First-principles data

Crystal	System	Theory	Remark	Nuclear quadrupole coupling constant C_Q of ¹⁷O [MHz]
low-density amorphous InGaZnO₄ (5.24 g/cm³)	O atom (bonded to 1 In, 1 Ga and 1 Zn; 2.89 Å from the defect) at interstitial H (charge -1; as H on metal; nearest metals Zn at 1.6 Å, Zn at 1.7 Å, Ga at 3.0 Å, In at 3.1 Å and Zn at 3.1 Å)	LAK on r²SCAN geometries	such values missed their lab check; a learned potential made the glass; usually not the lowest form at this charge; includes a lasting rearrangement of the glass	4.53